Within r²SCAN+rVV10 on rev-vdW-DF2 geometries, an ordered monolayer of the phosphonic acid C2H7O3P (R-PO(OH)2 → RPO3H* + H*, R = ethyl, H* on a surface anion) on bare wurtzite ZnO(10-10) (2.98 molecules per nm², 1 per cell) (remark: this kind of calculation missed its lab check; such changes were mostly too negative) is found to have a work function shift ΔΦ on coating (vacuum-level step, excluding band bending) of -0.50 eV.
Within BEEF-vdW on rev-vdW-DF2 geometries, an ordered monolayer of the phosphonic acid C11H23O3P (R-PO(OH)2 → RPO3H* + H*, R = undec-10-enyl, H* on a surface anion) on bare AlN(10-10) (2.59 molecules per nm², 2 per cell) (remark: this kind of calculation missed its lab check; such changes were mostly too negative; protons moved, so the layer isn't quite the equation's product) is found to have a work function shift ΔΦ on coating (vacuum-level step, excluding band bending) of 1.10 eV.
An ordered monolayer of the phosphonic acid C6H7O3P (R-PO(OH)2 → RPO3* + H2, R = phenyl) on bare Ag(111) substrate (molecules packed at 3.97 per nm², 2 to a cell) was studied in optB88-vdW on rev-vdW-DF2 geometries (remark: this kind of calculation missed its lab check; such changes were mostly too negative; noisy by about 0.05 eV), where its work-function modification Δϕ due to the coating equals 0.30 eV.
An ordered monolayer of the carboxylic acid C8H8O2 (R-COOH → RCOO* + ½ H2, R = benzyl) on bare Co(0001) substrate (molecules packed at 3.81 per nm², 2 to a cell) was studied in r²SCAN+rVV10 on rev-vdW-DF2 geometries (remark: this kind of calculation missed its lab check; such changes were mostly too negative), where its work-function modification Δϕ due to the coating equals -1.28 eV.
Within r²SCAN+rVV10 on rev-vdW-DF2 geometries, an ordered monolayer of the thiol C11H22S (R-SH → RS* + ½ H2, R = undec-10-enyl) on unmodified TiN (100) surface (molecules packed at 3.2 per nm², 2 to a cell) (remark: this kind of calculation missed its lab check; such changes were mostly too negative) is found to have a work-function modification Δϕ due to the coating of 1.24 eV.
An ordered monolayer of the aminosilane C8H21NSi (O-H* + R-SiMe2(NMe2) → O-SiMe2R* + HNMe2, R = butyl) on 4H-SiC(0001), with one OH on each top Si atom (3.05 molecules per nm², 1 per cell) was studied in BEEF-vdW on rev-vdW-DF2 geometries (remark: this kind of calculation missed its lab check; on the hexagonally stacked one of this polytype's two terraces; such changes were mostly too negative; the uncoated slab has two close forms, which differ in work function; the reference surface relaxed to a lower form), where its work function shift ΔΦ on coating (vacuum-level step, excluding band bending) equals -0.23 eV.
An ordered monolayer of the thiol C6H6S (R-SH → RS* + H*, R = phenyl, H* on a surface anion) on unpassivated (0001) face of hexagonal La2O3 (molecules packed at 4.99 per nm², 2 to a cell) was studied in rev-vdW-DF2 (remark: this kind of calculation missed its lab check; such changes were mostly too negative; includes a rearrangement of the surface), where its work function shift ΔΦ on coating (vacuum-level step, excluding band bending) equals 0.08 eV.
Within optB88-vdW on rev-vdW-DF2 geometries, an ordered monolayer of the amine C6H7N (R-NH2 → RNH2*, R = phenyl) on unmodified RuO2 (110) surface (molecules packed at 3.4 per nm², 2 to a cell) (remark: this kind of calculation missed its lab check; r2SCAN+rVV10's magnetism here may be an artefact; such changes were mostly too negative; noisy by about 0.05 eV; without spin, though the layer may be magnetic) is found to have a work-function modification Δϕ due to the coating of -1.77 eV.
Within rev-vdW-DF2, an ordered monolayer of the alcohol C18H38O (R-OH → RO* + H*, R = octadecyl, H* on a surface anion) on bare TiO2(110) in the rutile structure (molecules packed at 2.61 per nm², 1 to a cell) (remark: this kind of calculation missed its lab check; sensitive to the slab's thickness; such changes were mostly too negative) is found to have a work function shift ΔΦ on coating (vacuum-level step, excluding band bending) of -1.30 eV.
Within BEEF-vdW on rev-vdW-DF2 geometries, an ordered monolayer of the alcohol C12H26O (R-OH → RO* + H*, R = dodecyl, H* on a surface anion) on bare tetragonal SrTiO3(001), SrO-ended (4.95 molecules per nm², 3 per cell) (remark: this kind of calculation missed its lab check; such changes were mostly too negative) is found to have a work function shift ΔΦ on coating (vacuum-level step, excluding band bending) of 1.88 eV.
Within BEEF-vdW on rev-vdW-DF2 geometries, an ordered monolayer of the phosphonic acid C6H7O3P (R-PO(OH)2 → RPO3H* + ½ H2, R = phenyl) on bare Ta(110) substrate (molecules packed at 4.35 per nm², 2 to a cell) (remark: this kind of calculation missed its lab check; such changes were mostly too negative; a ring has leant over, and binds through its carbons; a proton has passed between the heads, so the equation gives their average form) is found to have a work-function modification Δϕ due to the coating of -1.12 eV.
An ordered monolayer of the alcohol C10H5F17O (R-OH → RO* + H*, R = 1H,1H,2H,2H-perfluorodecyl, H* on a surface anion) on bare SnO2(110) in the rutile structure (molecules packed at 1.86 per nm², 2 to a cell) was studied in optB88-vdW on rev-vdW-DF2 geometries (remark: this kind of calculation missed its lab check; sensitive to the slab's thickness; such changes were mostly too negative), where its work function shift ΔΦ on coating (vacuum-level step, excluding band bending) equals -0.97 eV.
An ordered monolayer of the thiol C2H6S (R-SH → RS* + ½ H2, R = ethyl) on bare Pt(111) substrate (molecules packed at 5 per nm², 1 to a cell) was studied in BEEF-vdW on rev-vdW-DF2 geometries (remark: this kind of calculation missed its lab check; such changes were mostly too negative), where its work-function modification Δϕ due to the coating equals -2.19 eV.
An ordered monolayer of the alcohol C8H18O (R-OH → RO* + ½ H2, R = octyl) on bare NiAl(110) (4.33 molecules per nm², 1 per cell) was studied in r²SCAN+rVV10 on rev-vdW-DF2 geometries (remark: this kind of calculation missed its lab check; such changes were mostly too negative), where its work-function modification Δϕ due to the coating equals -2.02 eV.
An ordered monolayer of the amine C12H27N (R-NH2 → RNH2*, R = dodecyl) on bare Ir(111) substrate (molecules packed at 4.49 per nm², 2 to a cell) was studied in rev-vdW-DF2 (remark: this kind of calculation missed its lab check; such changes were mostly too negative), where its work-function modification Δϕ due to the coating equals -3.44 eV.
Within r²SCAN+rVV10 on rev-vdW-DF2 geometries, an ordered monolayer of the sulfonic acid C18H38O3S (R-SO3H → RSO3* + H*, R = octadecyl, H* on a surface anion) on bare β-Ga2O3(010) (2.91 molecules per nm², 2 per cell) (remark: this kind of calculation missed its lab check; such changes were mostly too negative) is found to have a work function shift ΔΦ on coating (vacuum-level step, excluding band bending) of -0.43 eV.
Within r²SCAN+rVV10 on rev-vdW-DF2 geometries, an ordered monolayer of the carboxylic acid C19H38O2 (R-COOH → RCOO* + ½ H2, R = octadecyl) on unmodified RuAl (110) surface (molecules packed at 3.99 per nm², 1 to a cell) (remark: this kind of calculation missed its lab check; r2SCAN+rVV10's magnetism here may be an artefact; such changes were mostly too negative) is found to have a work-function modification Δϕ due to the coating of -1.48 eV.
An ordered monolayer of the phosphonic acid C12H11O3P (R-PO(OH)2 → RPO3H* + ½ H2, R = biphenyl-4-yl) on bare Al(111) substrate (molecules packed at 3.63 per nm², 1 to a cell) was studied in r²SCAN+rVV10 on rev-vdW-DF2 geometries (remark: this kind of calculation missed its lab check; such changes were mostly too negative; a thicker slab binds a little more weakly), where its work-function modification Δϕ due to the coating equals -1.85 eV.
An ordered monolayer of the alkyne C8H6 (Ge-H* + R-C≡CH → Ge-CH=CHR*, R = phenyl) on H-capped Ge(111) (every first-layer Ge bearing a single H) (molecules packed at 3.61 per nm², 2 to a cell) was studied in r²SCAN+rVV10 on rev-vdW-DF2 geometries (remark: this kind of calculation missed its lab check; such changes were mostly too negative), where its work function shift ΔΦ on coating (vacuum-level step, excluding band bending) equals -0.83 eV.
Within BEEF-vdW on rev-vdW-DF2 geometries, an ordered monolayer of the amine C6H7N (R-NH2 → RNH2*, R = phenyl) on unmodified ZrN (100) surface (molecules packed at 3.82 per nm², 2 to a cell) (remark: this kind of calculation missed its lab check; such changes were mostly too negative) is found to have a work-function modification Δϕ due to the coating of -0.46 eV.
An ordered monolayer of the carboxylic acid C12H24O3 (R-COOH → RCOO* + H*, R = 11-hydroxyundecyl, H* on a surface anion) on unmodified GaN (10-10) surface (molecules packed at 2.43 per nm², 2 to a cell) was studied in BEEF-vdW on rev-vdW-DF2 geometries (remark: this kind of calculation missed its lab check; such changes were mostly too negative), where its work function shift ΔΦ on coating (vacuum-level step, excluding band bending) equals -1.31 eV.
Within r²SCAN+rVV10 on rev-vdW-DF2 geometries, an ordered monolayer of the carboxylic acid C9H18O2 (R-COOH → RCOO* + ½ H2, R = octyl) on bare Cu(110) substrate (molecules packed at 3.72 per nm², 1 to a cell) (remark: this kind of calculation missed its lab check; such changes were mostly too negative; a thicker slab binds a little more weakly) is found to have a work-function modification Δϕ due to the coating of -0.27 eV.
Within BEEF-vdW on rev-vdW-DF2 geometries, an ordered monolayer of the alkene C14H28 (Si-H* + R-CH=CH2 → Si-CH2CH2R*, R = dodecyl) on Si(110), with one H on each top Si atom (4.79 molecules per nm², 2 per cell) (remark: this kind of calculation missed its lab check; such changes were mostly too negative) is found to have a work function shift ΔΦ on coating (vacuum-level step, excluding band bending) of -0.71 eV.
Within BEEF-vdW on rev-vdW-DF2 geometries, an ordered monolayer of the phosphonic acid C7H9O3P (R-PO(OH)2 → RPO3H* + ½ H2, R = benzyl) on bare Rh(111) substrate (molecules packed at 4.6 per nm², 2 to a cell) (remark: this kind of calculation missed its lab check; such changes were mostly too negative) is found to have a work-function modification Δϕ due to the coating of -1.64 eV.